DFT results

With HSE06, we obtain for the sulfur–sulfur complex ($\mathrm{S_{Si}}$–$\mathrm{S_{Si}}$) in elemental silicon (Si) (charge state +1, total spin 1/2, approximate point group D3d (-3m)) (remark: probably depends on the cell's size; sensitive to the k-mesh) a total spin population on the S atoms of 0.04 electrons and a total spin population on the Si atoms of 0.96 electrons.